First-principles data

compound & theory & energy referenced to the starting point [eV] \\
\hline
Si: silicon with 1 P and 2 Sb added, and 4 Si removed, in charge state +2, structure 561e14 & PBEsol & 0.06 \\
HfO2: polar orthorhombic HfO2 with 1 N and 3 H added, and 1 O removed, in charge state −1, structure 1bbda4 & PBEsol & -0.35 \\